First-principles data

We ran r2SCAN (VASP, relaxed) on S in a void of the film (site 3, with 3 Ti and 2 Si as neighbours) at a contact of amorphous Ti0.62(Si,Ge)0.38 on Si0.5Ge0.5, sample 4 and found that its energy change on segregation from the bulk is -4.28 eV, its n-SBH change is 0.0347 eV and its volume expansion caused by the dopant is 0.407 Å3.

When Si migration along O-Si⁴⁺-O at the Si(001)/SiO₂ interface (model A, around site 16, Si-O-Si angles 140° and 162°) is calculated with r2SCAN (VASP, on a learned potential's structure), the formation energy referenced to the atom in crystalline Si is 2.74 eV and the E_final − E_initial for the jump is 1.33 eV.

We ran a tunnelling model on HSE06+SOC on substitutional P on Si site 3 of plane 5, with 4 Si nearest neighbors, in wide sample 3 of an amorphous Ti₀.₅₀Si₀.₅₀ contact to Si and found that its base-10 logarithm of the contact resistivity in Ω·cm² is -9.46.

We ran a tunnelling model on HSE06+SOC on the Sn-for-Si substitution at plane 2, site 1 (4-fold coordinated by Si) in a-Pt₀.₅₀Si₀.₅₀-on-Si contact sample 2 and found that its base-10 logarithm of the contact resistivity in Ω·cm² is -8.51.

We ran r2SCAN (VASP, relaxed) on the C-on-Si substitution with 7 Ti and 2 Si neighbours in the film of the a-Ti₀.₅₀Si₀.₅₀-on-Si contact (site 11, sample 7) and found that its energy change on segregation from the bulk is -0.526 eV, its n-SBH change is 0.0481 eV and its volume expansion caused by the dopant is -1.11 Å3.

When a substitutional boron impurity at the amorphous-Ti₀.₅₀Si₀.₅₀-on-Si contact (sample 7, atomic plane 1, Si site 1, first shell of 3 Ti and 3 Si) is calculated with PET-MAD (a learned potential, unrelaxed), the energy change on segregation from the bulk is -0.224 eV.

When the germanium jump along Si(IV)-N-Si(IV) in amorphous SiO₂ model G (across bridge 21, a 130° Si-O-Si bridge with O replaced by N) is calculated with r2SCAN (VASP, relaxed), the formation energy referenced to the atom in crystalline Si is 2.60 eV and the activation barrier E_a for the diffusion jump is 0.204 eV.

When substitutional P on Si site 1 (1 Ge and 3 Si neighbors) in layer 5 of the a-Ti₀.₃₃(Si,Ge)0.67/Si₀.₅Ge₀.₅ interface (sample 4) is calculated with PET-MAD (a learned potential, unrelaxed), the energy change on segregation from the bulk is 0.0409 eV.

When the oxygen diffusion step along Si³⁺-CH₂-Ge, with CH₂ in place of the bridging oxygen and germanium in place of Si⁴⁺, at the model A interface between (001) silicon and SiO₂ (crossing 12, Si-O-Si bond angle of 140°) is calculated with HSE06 (CP2K, on a learned potential's structure), the E_final − E_initial for the jump is 1.00 eV and the activation barrier E_a for the diffusion jump is 3.61 eV.

When O₂ on pristine Ir(111) is calculated with the mean of r2SCAN and BEEF-vdW (remark: may be unconverged), the initial work function before O₂ adsorbs is 5.63 eV.

We ran PET-MAD (a learned potential) on Pb hopping along O-Si⁴⁺-O at a Si(001)/SiO2 interface, model A (around 7: Si-O-Si 131° and 134°) and found that its formation energy referenced to the atom in crystalline Si is 3.17 eV and its E_final − E_initial for the jump is -1.61 eV.

We ran PET-MAD (a learned potential) on oxygen on a monolayer of Al on Ir(111) at +0.8% strain and found that its E_ad of O at 1/4 ML coverage is -5.16 eV, its adsorption energy of oxygen on increasing the coverage from 1/4 to 1/2 ML is -5.72 eV, its oxygen adsorption energy for the coverage step from 1/2 to 1 ML is -6.35 eV and its perpendicular stretch frequency ν_⊥ of O adatoms at 1/4 ML is 482 cm^-1.

When In in a void of the film (site 1, with 2 Ti and 8 Si as neighbours) at a contact of amorphous Ti0.50Si0.50 on Si, sample 10 is calculated with a tunnelling model on r2SCAN (VASP, relaxed), the base-10 logarithm of the contact resistivity in Ω·cm² is -8.49.

We ran r2SCAN (our DFT code, on a learned potential's structure) on a Σ13(134) GB in Mo and found that its area-specific resistance is 0.7818 fΩ m².

We ran LDA (SIESTA, unrelaxed, basis: double-ζ polarised) on the Rh Σ5(310) STGB and found that its area-specific resistance is 0.5377 fΩ m².

When oxygen on Fe(110) at +0.5% strain is calculated with BEEF-vdW (VASP), the E_ad of O at 1/4 ML coverage is -3.18 eV, the adsorption energy of oxygen on increasing the coverage from 1/4 to 1/2 ML is -2.17 eV, the oxygen adsorption energy for the coverage step from 1/2 to 1 ML is -1.30 eV, the work function change at 1/4 ML is 0.59 eV and the perpendicular stretch frequency ν_⊥ of O adatoms at 1/4 ML is 457 cm^-1.

When the Sn-on-Si substitution with 8 Ti and 1 Si neighbours in the film of the a-Ti₀.₅₀Si₀.₅₀-on-Si contact (site 11, sample 19) is calculated with r2SCAN (VASP, relaxed, spin orbit: False), the energy change on segregation from the bulk is 0.255 eV, the n-SBH change is 0.00612 eV and the volume expansion caused by the dopant is 7.76 Å3.

When Ge hopping along Si¹⁺-Sn(for Si²⁺)-O at a Si(110)/SiO2 interface, model D (entry 71: Si-Si 2.49 Å, Si-O-Si 163°) at +2.0% strain is calculated with HSE06, the formation energy referenced to the atom in crystalline Si is 2.86 eV and the E_final − E_initial for the jump is -1.32 eV.

We ran BEEF-vdW (Quantum ESPRESSO, free layers: 2, k points: 12, layers: 4) on chemisorbed oxygen on Au/Pt(111) capped with one monolayer of Pt (+3% strain) and found that its E_ad of O at 1/4 ML coverage is -1.23 eV, its adsorption energy of oxygen on increasing the coverage from 1/4 to 1/2 ML is -0.683 eV, its oxygen adsorption energy for the coverage step from 1/2 to 1 ML is 0.523 eV, its work function change at 1/4 ML is 0.00 eV and its perpendicular stretch frequency ν_⊥ of O adatoms at 1/4 ML is 398 cm^-1.

When the insertion of BCl into the H₃C–SiH₃ bond is calculated with MP2 (Psi4), the insertion activation energy ΔE‡ is 87.23 kJ/mol, the reaction energy ΔE is -259.09 kJ/mol and the singlet-triplet energy gap ΔE_ST of the attacker is 217.95 kJ/mol.

We ran HSE06+SOC on a substitutional tin impurity at the amorphous-Hf₀.₅₀Si₀.₅₀-on-Si contact (sample 3, atomic plane 2, Si site 2, first shell of 1 Hf and 4 Si) and found that its energy change on segregation from the bulk is -0.222 eV and its n-SBH change is 0.132 eV.

We ran PET-MAD (a learned potential, grain ang: 16, relaxed ang: 12) on a Ru (101̄4) grain boundary with C at interstitial sites 1 and 3 and O at interstitial site 2 and found that its segregation energy per defect is -1.05 eV, its GB energy is -0.294 J m⁻² and its excess free volume is 0.759 Å.

When the arsenic impurity in a cavity of the amorphous Ti₀.₃₃Si₀.₆₇ overlayer at its contact with the silicon substrate (site 2, neighbouring 1 Ti and 6 Si, sample 2) is calculated with PET-MAD (a learned potential, unrelaxed), the energy change on segregation from the bulk is 3.53 eV.

We ran OrbMol (a learned potential, on PBE0 structures) on the insertion of SiHCl into the H₃Si–SiH₃ bond and found that its insertion activation energy ΔE‡ is 23.44 kJ/mol, its reaction energy ΔE is -176.30 kJ/mol and its singlet-triplet energy gap ΔE_ST of the attacker is 157.89 kJ/mol.